DFT results

Q: What does PBEsol ΔSCF on r2SCAN+rVV10 geometries give for a surface Al atom (bonded to 5 O, and to O of the adsorbate; 1.9 Å below the adsorbate-free surface's top heavy atom) beside intact adsorbed Si(OEt)4 on am-Al$_2$O$_3$ with a surface OH concentration of 7.2 per nm² (coverage 0.45 per nm²) (remark: its lab check passed, but had no case like this; one small patch, and a learned potential made the glass; the surface is metastable, as it has a lower form)?
A: The core-level Al 2p3/2 binding-energy shift (relative to the substrate's own line) is 0.73 eV.